## ordered SrAgP0.5As0.5 (P-6m2, no. 187), at 4 GPa
hybrid DFT (HSE06) results
lattice constant a: 4.423 Å
lattice constant c: 8.035 Å
density: 6.060 g/cm³
mean distance to the nearest neighbour: 2.780 Å
shortest distance from Sr to its first shell of neighbours: 3.232 Å
longest distance from Sr to its first shell of neighbours: 3.267 Å

## Zr2O (P-3m1)
DFT (r2SCAN) results
lattice constant a: 3.277 Å
lattice constant c: 5.193 Å
density: 6.825 g/cm³
mean distance to the nearest neighbour: 2.318 Å
mean distance from Zr to its 3 nearest neighbours: 2.318 Å

## BaCu2S2 (I41/amd, no. 141), (001) plane strained biaxially by -2%
DFT (r2SCAN) results
lattice constant a: 6.268 Å
lattice constant c: 12.38 Å
density: 4.488 g/cm³
mean distance to the nearest neighbour: 2.340 Å
shortest distance from Cu to its first shell of neighbours: 2.141 Å
longest distance from Cu to its first shell of neighbours: 2.141 Å

## TiSnTe4 (P3m1, no. 156), (0001) plane strained biaxially by -0.75%
r²SCAN+rVV10 results
lattice constant a: 3.943 Å
lattice constant c: 13.53 Å
density: 6.171 g/cm³
mean distance to the nearest neighbour: 2.853 Å
shortest distance from Te to its first shell of neighbours: 2.797 Å
longest distance from Te to its first shell of neighbours: 2.910 Å

## tantalum pentoxide (Ta2O5) (Cmmm, no. 65), at 1.5 GPa
DFT (PBEsol) results
lattice constant a: 3.836 Å
lattice constant b: 12.99 Å
lattice constant c: 3.859 Å
density: 7.634 g/cm³
mean distance to the nearest neighbour: 1.932 Å
shortest distance from O to its first shell of neighbours: 1.899 Å
experimental value: Ta2O5 (phase not stated) at ambient pressure: density 7.93 g/cm³ (298 K)

## ordered Sr2AsBr0.5I0.5 (R-3m, no. 166)
DFT (r2SCAN) results
lattice constant a: 4.584 Å
lattice constant c: 45.75 Å
density: 4.231 g/cm³
mean distance to the nearest neighbour: 3.174 Å

## ordered Hg0.5Zn0.5S0.25Te0.75 (Pm, no. 6)
DFT (r2SCAN) results
lattice constant a: 7.517 Å
lattice constant b: 4.348 Å
lattice constant c: 7.635 Å
density: 6.665 g/cm³
mean distance to the nearest neighbour: 2.588 Å
β of the conventional cell: 109.0 °

## B2 CoGa, (111) plane strained biaxially by +1%
DFT (r2SCAN) results
lattice constant a: 2.857 Å
density: 9.159 g/cm³
mean distance to the nearest neighbour: 2.448 Å
shortest distance from Ga to its first shell of neighbours: 2.448 Å
longest distance from Ga to its first shell of neighbours: 2.483 Å
strain normal to the (111) plane: -0.602 %
experimental value: unstrained CoGa (CsCl type, Pm-3m): a = 2.882 Å

## HfTi3C2N2 (P4/mmm)
DFT (r2SCAN) results
lattice constant a: 4.384 Å
lattice constant c: 4.349 Å
density: 7.434 g/cm³
mean distance to the nearest neighbour: 2.174 Å

## Sr2PtH4 (I4/mmm, no. 139)
hybrid DFT (HSE06) results
lattice constant a: 3.842 Å
lattice constant c: 14.04 Å
density: 6.001 g/cm³
mean distance to the nearest neighbour: 2.093 Å

## TaPt (P4/mmm)
DFT (PBEsol) results
lattice constant a: 2.790 Å
lattice constant c: 4.078 Å
density: 19.67 g/cm³
mean distance to the nearest neighbour: 2.790 Å

## CBrN (Pmmn, no. 59)
HSE06+D3 results
lattice constant a: 4.142 Å
lattice constant b: 6.046 Å
lattice constant c: 5.740 Å
density: 2.447 g/cm³
mean distance to the nearest neighbour: 1.363 Å
shortest distance from N to its first shell of neighbours: 1.157 Å
experimental value: density 2.015 g/cm³ (293 K)

## MoCo (P4/mmm, no. 123)
DFT (PBEsol) results
lattice constant a: 2.616 Å
lattice constant c: 3.651 Å
density: 10.29 g/cm³
mean distance to the nearest neighbour: 2.599 Å
mean distance from Mo to its 12 nearest neighbours: 2.605 Å

## RbCrSe2 (R3m)
hybrid DFT (HSE06) results
lattice constant a: 3.851 Å
lattice constant c: 23.25 Å
density: 4.928 g/cm³
mean distance to the nearest neighbour: 2.781 Å
mean distance from Se to its 3 nearest neighbours: 2.589 Å

## In4Ga3Sb3As4 (R3m, no. 160)
DFT (PBEsol) results
lattice constant a: 4.310 Å
lattice constant c: 74.19 Å
density: 5.566 g/cm³
mean distance to the nearest neighbour: 2.592 Å

## SnTiS2Se2 (P3m1, no. 156)
r²SCAN+rVV10 results
lattice constant a: 3.626 Å
lattice constant c: 24.20 Å
density: 4.684 g/cm³
mean distance to the nearest neighbour: 2.545 Å
shortest distance from S to its first shell of neighbours: 2.443 Å
longest distance from S to its first shell of neighbours: 2.566 Å